Relaxed structures from a DFT study of Pt on Si's site in SiC (F-43m); 3C polytype

They can include metastable forms, forms that only their symmetry keeps from distorting, and reference structures, such as a clean host or a free molecule. Many lattices were held, and may come from another functional. Learned potentials proposed many of the starting structures, and made any amorphous part.

A supercell with the defect (108 C, 1 Pt and 107 Si atoms, charge +1, net moment 1 μB), relaxed in HSE06:
216
Lattice="0 13.0701 0 -13.0701 0 0 0 0 13.0701" pbc="T T T"
Si -4.359 -0.001 0.001
Si -6.534 2.179 -0.001
Si -2.2 2.209 0.018
Si -4.363 4.363 0.003
Si -10.889 6.536 -0.001
Si -6.536 6.535 0
Si -2.18 6.535 0
Si -8.707 8.708 0.004
Si -4.369 8.702 -0.001
Si -0.001 8.705 0.002
Si -10.873 10.862 0.027
Si -6.535 10.892 0
Pt -0.026 13.06 0.013
C -7.625 1.089 1.088
C -3.264 1.087 1.091
C -11.913 1.172 1.137
C -9.79 3.28 1.089
C -5.446 3.267 1.089
C -1.092 3.279 1.091
C -11.98 5.447 1.089
C -7.621 5.448 1.09
C -3.27 5.448 1.09
C -9.8 7.622 1.091
C -5.451 7.62 1.092
C -1.091 7.623 1.091
C -11.982 9.791 1.098
C -7.623 9.802 1.09
C -3.287 9.782 1.098
C -9.801 11.979 1.091
C -5.445 11.98 1.09
C -1.169 11.86 1.194
Si -6.535 0 2.179
Si -2.207 0.003 2.212
Si -8.708 2.181 2.176
Si -4.361 2.181 2.183
Si -0.027 2.21 2.205
Si -10.888 4.364 2.177
Si -6.535 4.357 2.18
Si -2.186 4.367 2.185
Si -8.711 6.534 2.18
Si -4.361 6.534 2.182
Si 0 6.535 2.18
Si -10.886 8.703 2.186
Si -6.537 8.71 2.182
Si -2.183 8.703 2.186
Si -13.061 10.847 2.218
Si -8.707 10.886 2.185
Si -4.366 10.885 2.183
Si -10.874 13.046 2.202
C -9.798 1.094 3.271
C -5.447 1.089 3.268
C -1.093 1.088 3.272
C -11.976 3.275 3.274
C -7.624 3.267 3.267
C -3.269 3.269 3.269
C -9.801 5.446 3.268
C -5.447 5.444 3.269
C -1.091 5.448 3.27
C -11.98 7.62 3.271
C -7.625 7.623 3.269
C -3.272 7.62 3.272
C -9.801 9.801 3.269
C -5.45 9.799 3.271
C -1.095 9.777 3.293
C -11.983 11.973 3.274
C -7.623 11.98 3.268
C -3.284 11.971 3.284
Si -4.367 0.001 4.367
Si -10.891 2.179 4.362
Si -6.535 2.18 4.357
Si -2.185 2.182 4.364
Si -8.711 4.358 4.357
Si -4.36 4.358 4.359
Si -0.004 4.364 4.363
Si -10.889 6.534 4.358
Si -6.536 6.534 4.359
Si -2.182 6.534 4.361
Si -13.069 8.699 4.371
Si -8.711 8.711 4.36
Si -4.36 8.71 4.36
Si -10.887 10.885 4.365
Si -6.537 10.889 4.36
Si -2.182 10.883 4.367
Si -8.708 13.067 4.361
Si 0 13.068 4.363
C -11.981 1.089 5.445
C -7.623 1.091 5.445
C -3.27 1.089 5.448
C -9.801 3.269 5.444
C -5.447 3.268 5.445
C -1.09 3.268 5.446
C -11.979 5.447 5.446
C -7.625 5.446 5.446
C -3.27 5.445 5.447
C -9.802 7.624 5.446
C -5.448 7.623 5.447
C -11.98 9.8 5.449
C -7.625 9.801 5.447
C -9.801 11.98 5.447
C -5.45 11.978 5.45
C -1.091 11.979 5.446
C -1.092 7.618 5.452
C -3.272 9.799 5.451
Si -10.89 0.001 6.534
Si -6.536 0 6.535
Si -2.18 0 6.535
Si -8.71 2.181 6.533
Si -4.358 2.181 6.535
Si 0.001 2.18 6.534
Si -10.888 4.359 6.533
Si -6.535 4.358 6.534
Si -2.181 4.359 6.535
Si -8.711 6.536 6.535
Si -4.359 6.535 6.535
Si 0 6.535 6.535
Si -10.889 8.713 6.536
Si -6.536 8.712 6.536
Si -2.182 8.71 6.536
Si -8.712 10.89 6.536
Si -4.361 10.889 6.536
Si 0 10.89 6.535
C -9.799 1.091 7.62
C -5.447 1.091 7.623
C -1.089 1.09 7.623
C -11.979 3.271 7.619
C -7.623 3.269 7.623
C -3.269 3.269 7.623
C -9.801 5.447 7.623
C -5.446 5.446 7.624
C -1.091 5.45 7.619
C -11.979 7.624 7.623
C -7.625 7.625 7.625
C -3.27 7.624 7.625
C -9.801 9.803 7.625
C -5.447 9.802 7.626
C -1.091 9.801 7.623
C -11.981 11.981 7.624
C -7.622 11.98 7.623
C -3.27 11.98 7.623
Si -13.068 0.003 8.706
Si -8.705 0.005 8.705
Si -10.883 2.188 8.7
Si -6.534 2.181 8.711
Si -2.176 2.185 8.706
Si -13.066 4.37 8.7
Si -8.709 4.361 8.709
Si -4.358 4.359 8.711
Si -10.888 6.538 8.71
Si -6.535 6.536 8.712
Si -2.181 6.535 8.71
Si -8.712 8.714 8.712
Si -4.36 8.711 8.711
Si -0.005 8.707 8.706
Si -10.889 10.893 8.707
Si -6.535 10.891 8.713
Si -2.185 10.886 8.705
Si -4.362 13.068 8.708
C -11.977 1.099 9.789
C -7.621 1.091 9.801
C -3.273 1.096 9.796
C -9.799 3.271 9.799
C -5.446 3.269 9.801
C -1.089 3.288 9.782
C -7.623 5.447 9.801
C -3.27 5.448 9.8
C -11.978 5.452 9.798
C -9.801 7.626 9.801
C -5.447 7.625 9.802
C -1.091 7.623 9.801
C -11.976 9.797 9.796
C -7.625 9.804 9.802
C -3.269 9.801 9.802
C -9.794 11.981 9.793
C -5.446 11.981 9.803
C -1.091 11.979 9.796
Si -10.869 0.03 10.863
Si -6.534 0.001 10.891
Si -13.043 2.221 10.854
Si -8.704 2.186 10.884
Si -4.362 2.181 10.889
Si -10.882 4.372 10.882
Si -6.534 4.359 10.888
Si -2.177 4.365 10.885
Si -8.71 6.538 10.889
Si -4.359 6.535 10.889
Si 0.001 6.536 10.889
Si -10.89 8.708 10.891
Si -6.535 8.714 10.89
Si -2.186 8.704 10.887
Si -8.709 10.894 10.89
Si -4.361 10.887 10.889
Si -0.029 10.861 10.865
Si -2.199 13.053 10.866
C -1.128 1.19 11.891
C -11.917 11.921 11.913
C -9.796 1.096 11.976
C -5.443 1.089 11.981
C -11.975 3.286 11.971
C -7.621 3.27 11.979
C -3.274 3.276 11.974
C -5.447 5.447 11.979
C -1.09 5.447 11.98
C -9.798 5.451 11.978
C -11.981 7.625 11.981
C -7.623 7.625 11.979
C -3.271 7.621 11.981
C -9.797 9.797 11.977
C -5.447 9.802 11.981
C -1.095 9.793 11.981
C -7.625 11.982 11.981
C -3.265 11.977 11.983
Si -10.866 2.215 13.04
Si -8.709 0.002 13.069
Si -13.068 4.366 13.067
Si -8.703 4.366 13.065
Si -2.209 10.852 13.065
